First-principles data

DFT (r2SCAN) gives a substitutional Ti impurity at the W site (Ti_W) in TaW2Mo2 (R-3m) (sublattice concentration 1/14) a mean density of states in a window of roughly ±0.4 eV centred on E_F of 0.431 states/eV per atom.

r²SCAN+SOC gives a neutral Te vacancy (V_Te) (site 1 of 3) in Hf5Se7Te3 (P3m1) (supercell size: 45 atoms, reference: pure elements) (remark: doubtful: it includes the strain energy of another functional's geometry) a defect formation enthalpy ΔH_f of 2.87 eV.

DFT (r2SCAN) gives CoNiInSb (Pmma) a K_0 of 114 GPa.

DFT (LDA) predicts that a substitutional vanadium impurity at the Zn site in stannite Cu2ZnGeTe4 (sublattice concentration 1/5) (remark: doubtful: it includes the strain energy of another functional's geometry) has a substitution energy E_sub of 1.67 eV.